First-principles data

At the r2SCAN level, neutral Zr on the Ti site in ordered Zr₀.₅Ti₀.₅N [I4₁/amd] (32-atom cell) shows a density of states within about 0.4 eV of the Fermi level of 0.404 states/eV per atom.

According to rVV10, ordered WSnTe₁.₅S₂.₅ [P1] has a highest zone-centre vibration of the computed cell of 343.1 cm⁻¹, a Poisson's ratio (Hill average) of 0.343, a longitudinal speed of sound in a polycrystal of 2.561 km/s, a transverse speed of sound in a polycrystal of 1.252 km/s and an elastic Debye temperature of 141.5 K.

According to r2SCAN, a (010)-oriented Ba₂CaF₆ surface [Immm] (8.9 Å film) has an ionization energy of 6.7 eV.

At the LDA level, post-perovskite CaIrO₃ shows a density of states within about 0.4 eV of the Fermi level of 0.527 states/eV per atom.

At the PBEsol level, a (0001)-oriented MoPt₃Ni₃ surface [P6₃/m] (4.3 Å film) shows a density of states within about 0.2 eV of the Fermi level of 1.250 states/eV per atom.

According to r2SCAN, Y₂LuScS₆ [C2/m] has an onset of strong absorption (10 per μm) of 2.961 eV, a reflectance at 589 nm of 25.84 %, a refractive index at 589 nm of 3.059, an extinction coefficient at 589 nm of 0.154, a refractive index at 193 nm of 2.071 and an extinction coefficient at 193 nm of 1.954.

According to BEEF-vdW, a (101̄0)-oriented NaGeP surface [P6₃mc] (12.5 Å film) has an electron affinity of 3.8 eV.

At the PBEsol level, a neutral interstitial Li atom in Na₃Mg₂BiO₆ [C2/m] (36-atom cell) shows a calculated widest gap near the Fermi level of 2.564 eV and a calculated gap between filled and empty levels of 0.000 eV.

According to r²SCAN+D4, Al at the Cd position in Na₂CdSTe [P3m1] (1 in 9) has a substitution energy of 1.0 eV.

At the PBEsol level, Cl substituting for Te (site 2 of 6) in Be3CdZn2Te6 [P3m1] (1 in 24) shows a substitution energy of 0.6 eV.

According to LDA, Ti2TaCu6 [P6/mmm] has a density of states within about 0.2 eV of the Fermi level of 0.515 states/eV per atom.

According to PBEsol, MgSm₂IrO₆ [P2₁/c] (remark: doubtful) has a largest spin moment on one atom of 5.017 μB.

According to r2SCAN, Au at the Ag position in Ti₃Ag [P4/nmm] (1 in 8) has a density of states within about 0.4 eV of the Fermi level of 1.095 states/eV per atom.

According to PBEsol, a (101̄0)-oriented Sc₂Zn₂O₅ surface [P3̄m1] (8.3 Å film) has a surface energy of 1.2 J/m².

According to HSE06, the (11-20) surface of IrCu3 [R-3m] (5.2 Å film) (remark: doubtful: it includes the strain energy of another functional's geometry) has a surface energy of 2.1 J/m².

According to r2SCAN, S at the B position in BaIrRhB₂ [I4̄m2] (1 in 10) has a lattice constant a of 3.917 Å, a lattice constant c of 11.57 Å, a mean distance from the doped site to its 4 nearest neighbours of 2.343 Å and a change in volume per atom of 0.723 %.

At the PBEsol level, Nb5Pd4Au [P4/mmm] shows a formation energy of -0.3 eV per atom.

At the BEEF-vdW level, a (100)-oriented Ni₃Cu₂Ga surface [Cmmm] (11.0 Å film) shows a work function of 4.9 eV.

At the r2SCAN level, ordered Cs₀.₅Li₀.₅CuBr₂ [I222] shows a volume of 32 Å³ per atom.

At the r²SCAN+SOC level, a (110)-oriented AuZn₄Ga surface [P4/mmm] (4.8 Å film) (remark: doubtful) shows a density of states within about 0.2 eV of the Fermi level of 0.398 states/eV per atom.

At the optB88-vdW level, Ca₃PdGa₃Ge₂ [P31m] shows a density of states within about 0.4 eV of the Fermi level of 0.359 states/eV per atom.

At the SevenNet-0 (machine-learned potential) level, Sn substituting for Co in L12 TiCo3 [Pm-3m] (1 in 24) shows a substitution energy of 0.1 eV.

At the HSE06 level, a (001)-oriented YAgS₂ surface [C2/m] (12.2 Å film) shows a calculated smallest direct gap of 1.978 eV.

According to r2SCAN, a neutral K vacancy in K2ThF6 [P-62m] (27-atom cell, from the pure elements) has a formation energy of 7.4 eV.